hybrid DFT (HSE06) gives a Ni substitutional on Al in 2H-AlN (charge -2, spin 1/2, about Cs symmetry, nucleus: Al with 4 N at 1.83 to 1.91 Å, 3.1 Å from the atom with the most spin, mean of 2 alike) (remark: the isotropic part lacks core polarization) an aluminum-27 A-tensor principal value closest to zero of 2.59 MHz, a principal ²⁷Al hyperfine coupling of second-largest magnitude of 3.61 MHz and an aluminum-27 A-tensor principal value with the largest magnitude of 4.75 MHz.